DFT results

- Ta5Rh2 in I4/mmm: PBEsol+DMFT maximum long-time d-shell magnetic moment in the paramagnetic phase 0.034 μB, largest equal-time local magnetic moment of any d shell 1.239 μB, quasiparticle mass enhancement 1/Z 1.027
- monoclinic AlGa3N3P in No. 8: hybrid DFT (HSE06) formation energy from the elements -0.49 eV atom⁻¹
- cubic ZnRh2In in No. 225: HISS theoretical band-gap energy 0.00 eV
- cubic In4Sb3Bi in No. 215, +4.5% isotropic strain within the (001) plane: DFT (r2SCAN) average volume per atom 37.4 A^3/atom
- rhombohedral PdPbBr6 in No. 166: DFT (r2SCAN) (remark: without LO-TO splitting) maximum zone-center phonon frequency (no LO-TO splitting) 237 1/cm
- SrMgZnAl2 in I-4m2, on the lattice of SrMgZnGa2: DFT (r2SCAN) electron-phonon resistivity at 300 K 12.7 uOhm cm
- tetragonal diplatinum silicide, (100) plane strained biaxially by +2.4%, remaining dimensions unchanged: DFT (PBEsol) softest optical mode frequency at q = 0 (negative if unstable) 117.6 1/cm
- tetragonal BaMgZrSe4 in No. 125: DFT (PBEsol) C13 12.17 GPa, C33 68.22 GPa, C44 7.78 GPa, Poisson's ratio ν_H in the Hill approximation 0.300, speed of sound (longitudinal, polycrystalline) 3.063 km s⁻¹, shear sound speed (polycrystalline) 1.638 km s⁻¹
- orthorhombic V3CrMo in No. 63: DFT (PBEsol) speed of sound (longitudinal, polycrystalline) 6.160 km s⁻¹, shear sound speed (polycrystalline) 2.505 km s⁻¹, elastic-constant Debye temperature T_D 359.4 K
- rhombohedral Ag6Au2TeSe3 in No. 146: PET-OMat-S (machine-learned potential) average volume per atom 23.8 A^3/atom
- rhombohedral Mg2CdZnSe4 in No. 160: SevenNet-l3i5 (machine-learned potential) polycrystalline shear modulus in the Voigt-Reuss-Hill approximation 17.05 GPa, modulus of elasticity (Hill average) 45.56 GPa, C11 74.18 GPa, C12 34.90 GPa, C13 30.31 GPa, C33 76.84 GPa
- tetragonal GeSiC2 in No. 115, +1.2% isotropic strain within the (001) plane: GFN1-xTB (tight binding) energy difference ΔE with respect to the unstrained lattice 3.311 meV atom⁻¹, average in-plane stress (σ_xx + σ_yy)/2 (tensile > 0) 3.718 GPa
- rhombohedral Cu3Mn in No. 166: DFT (r2SCAN) (remark: not the ground state) average volume per atom 12.4 A^3/atom
- hexagonal Sc6PtAl2 in No. 189: DFT (r2SCAN) average volume per atom 21.6 A^3/atom
- orthorhombic Hf2SiGeO8 in No. 21: SCAN+rVV10 electron band mass 0.59 m_e
- rhombohedral Ge3Si5 in No. 160, -1.6% [0001] uniaxial strain: GFN1-xTB (tight binding) softest optical mode frequency at q = 0 (negative if unstable) 51.76 1/cm
- Sr3InO in Pm-3m, +2% biaxial strain in the (001) plane: HSE03 softest optical mode frequency at q = 0 (negative if unstable) 75.70 1/cm
- orthorhombic KAs in No. 63: TASK electronic DOS in a window of about ±0.2 eV centered on the Fermi energy 0.382 states/eV per atom
- trigonal Al2BPAs2 in No. 156, 3 GPa: DFT (r2SCAN) volume strain ε_V -3.158 %
- tetragonal RuTiAl in No. 107, strained +6.75% in shear between [110] and [001]: DFT (PBEsol) (remark: without LO-TO splitting) maximum zone-center phonon frequency (no LO-TO splitting) 393 1/cm
- CaScCu2Pb2 in P-3m1: vdW-DF3-opt2 average volume per atom 21.8 A^3/atom
- tetragonal MgTi2Mo in No. 123: SevenNet-0 (machine-learned potential) (remark: doubtful: it relaxed to a cell whose proportions differ from the given one's by over 8%) B_0 91 GPa
- cubic ScHfMo4 in No. 216: hybrid DFT (HSE06) average volume per atom 17.8 A^3/atom
- tetragonal CoAuSn4 in No. 123: MACE-MPA-0 (machine-learned potential) softest optical mode frequency at q = 0 (negative if unstable) 51.14 1/cm